Simulation summary

Formula	Case	Method	Remark	Quadrupole coupling C_Q of ¹¹⁵In [MHz]	Field-gradient asymmetry η
amorphous InGaZnO4 of low density (5.24 g/cm³)	In atom (with a share of the trapped electrons; neighbours O at 2.03, 2.19 and 2.20 Å; nearest metal In at 2.77 Å; 1.98 Å from the defect) at an O vacancy (charge 0; the missing O was bonded to 3 In and 1 Zn; nearest metals In at 1.5 Å, In at 2.0 Å, Zn at 2.8 Å, In at 2.8 Å and In at 3.3 Å)	r2SCAN	such values missed their lab check, which had only other elements; a learned potential made the glass	-400	0.16